rev-vdW-DF2 run on PbSi4C4Sn (R3m) finished: volume = 14.2 Å³ per atom
PBE+D3(BJ) run on HfZrCl8 (P2), biaxially strained by +1% in the (100) plane finished: volume = 27.7 Å³ per atom
PET-OMAD-S (machine-learned potential) run on InAlAsN (Pmm2), biaxially strained by +0.75% in the (001) plane (remark: doubtful: it relaxed to a cell whose proportions differ from the given one's by over 8%) finished: volume = 18.3 Å³ per atom
Stillinger-Weber (force field) run on Hg3Zn2S3Se2 (R3m) finished: volume = 24.2 Å³ per atom
GFN1-xTB (tight binding) run on GaAl5As6 (Pmm2) finished: volume = 22.1 Å³ per atom
rev-vdW-DF2 run on WPt3Te8 (Imm2) finished: volume = 26.2 Å³ per atom
PBEsol run on RbAlPBr (Cc), biaxially strained by +1.5% in the (100) plane finished: volume = 31.6 Å³ per atom
rigid-ion Morse (force field) run on ZrSnGe4Si2O16 (Cm), uniaxial strain ε = -0.8% along [001] finished: volume = 9.8 Å³ per atom